crystal & space group & system & theory & result \\
\hline
AgInS$_{2}$ & No. 33 & Pt replacing In (PtIn) & r2SCAN, against HSE06's band edges & donor CTL below the CB minimum 0.98 eV; defect acceptor level above the valence band edge 1.19 eV; deepest defect level measured from the nearest band edge 0.63 eV \\
FeB-type TiSi & - & dilute Sn solute & DFT-r2SCAN & solution energy of Sn on the Si site 1.46 eV; solution energy of Sn on the Si site at saturation 1.46 eV; Sn_Si defect relaxation volume ΔV$_{rel}$ 10.9 Å3; Sn_Si–vacancy binding energy 0.97 eV \\
Bi$_{2}$OS$_{2}$ & No. 129 & - & DFT-r2SCAN & r2SCAN electronic dielectric constant 14.00 \\
Ba4Si2O & P21/m & - & DFT-r2SCAN & ΔH$_{f}$ -1.04 eV atom⁻¹ \\
Hf$_{7}$TiO$_{16}$ & No. 3 & - & DFT-r2SCAN & average volume per atom 12.0 Å^3/atom \\
Cs3Mn2Br7 & I4/mmm & - & r2SCAN+rVV10 & ΔH$_{f}$ -1.68 eV atom⁻¹ \\
gahnite (ZnAl$_{2}$O$_{4}$) & - & gap: G0W0 & the Bethe-Salpeter equation (on r2SCAN's bands) & BSE binding energy of the lowest singlet exciton 0.458 eV; energy of the first bright exciton relative to the lowest singlet exciton 0.000 meV; energy difference ΔE between the first non-dark singlet state and the lowest singlet state 0.000 meV; total oscillator strength of the lowest bright exciton 3.45 per nm³; first bright exciton's oscillator strength in its most strongly absorbed polarisation 3.4 per nm³ \\
CaLa2Te3 & P-3m1 & - & r2SCAN+rVV10 & Wulff shape elongation 1; ECS flatness 1; Wulff area fraction of the main facet family 99 %; weighted surface energy γ̄ (Wulff shape) 0.55 J m-2; formation energy E$_{f}$ of 5 nm NPs -1.684 eV atom⁻¹; Wulff shape sphericity Ψ 0.81 \\
Bi$_{2}$(SeO$_{3}$)$_{2}$(SeO$_{4}$) & No. 15 & - & DFT-HSE06 & calculated energy band gap 4.98 eV \\
Sr$_{2}$Hf$_{3}$S$_{8}$ & No. 12 & - & DFT-r2SCAN & ΔH$_{f}$ -2.02 eV atom⁻¹ \\
La$_{2}$ZnO$_{4}$ & No. 62 & - & DFT-r2SCAN & bulk modulus 94 GPa \\
SnNbS$_{2}$ & No. 194 & - & DFT-r2SCAN & ΔH$_{f}$ -0.98 eV atom⁻¹ \\
Ga$_{4}$SnSb$_{2}$Te & No. 121 & interstitial Na (Na$_\text{i}$) & the study of a defect (r2SCAN+rVV10, against HSE06's band edges) & defect formation energy at mid-gap under the most favorable growth conditions 1.24 eV; interstitial E$_{f}$ at E$_{F}$ = E$_{g}$/2 (elemental chemical potential) -0.12 eV \\
YIn$_{3}$N$_{4}$ & No. 8 & - & DFT-HSE06 & calculated smallest direct band-gap energy E$_{g}$,dir 1.42 eV; calculated energy gap including spin-orbit interaction 1.33 eV \\
LiLaBi$_{2}$ & No. 129 & - & r2SCAN+rVV10 & shear modulus 25 GPa; Young's modulus 64 GPa \\
ScGa$_{3}$N$_{4}$ & No. 8 & interstitial Ag (Ag$_\text{i}$) & the study of a defect (r2SCAN, against HSE06's band edges) & defect formation energy at mid-gap under the most favorable growth conditions 4.45 eV; interstitial E$_{f}$ at E$_{F}$ = E$_{g}$/2 (elemental chemical potential) 4.45 eV \\